Q: What does PBEsol give for RbCaH2F (P4/mmm) (uniaxial strain ∥ [100]: +1.6%, transverse dimensions constant)?
A: The energy relative to the unstrained cell is 0.771 meV/atom and the uniaxial stress, positive in tension is 0.854 GPa.

Task: estimate the HSEsol result for SnSi6C (P-42m) (-1.2% (001) biaxial strain).
Answer: energy relative to the unstrained cell 3.142 meV/atom and mean in-plane stress, positive in tension -2.364 GPa

Q: What does SevenNet-l3i5 (machine-learned potential) give for 15R-silicon carbide (R3m) (uniaxial strain ∥ [11-20]: +1.6%, transverse dimensions constant)?
A: The energy relative to the unstrained cell is 3.212 meV/atom and the uniaxial stress, positive in tension is 6.096 GPa.

Q: What does r2SCAN+D3(BJ) give for Cs2NaIrCl6 (Fm-3m) (uniaxially strained by +0.8% along [110])?
A: The energy relative to the unstrained cell is 0.202 meV/atom and the uniaxial stress, positive in tension is 0.298 GPa.

Q: What does Tersoff (force field) give for GeSi3 (P-4m2) (+2.4% uniaxial strain along [100])?
A: The energy relative to the unstrained cell is 5.244 meV/atom and the uniaxial stress, positive in tension is 3.420 GPa.

Q: What does r2SCAN give for CdAlAsSe (R3m) ((0001) plane strained biaxially by -3%, remaining dimensions unchanged)?
A: The energy relative to the unstrained cell is 22.77 meV/atom and the mean in-plane stress, positive in tension is -4.945 GPa.

Q: What does r2SCAN give for ordered GaP0.5As0.5 (P3m1) (+1% (0001) biaxial strain)?
A: The energy relative to the unstrained cell is 2.427 meV/atom and the mean in-plane stress, positive in tension is 1.895 GPa.

Task: estimate the vdW-DF result for Mg2Pd3Sb (P-3m1) (+2.4% biaxial strain in the (0001) plane) (remark: doubtful).
Answer: energy relative to the unstrained cell 10.68 meV/atom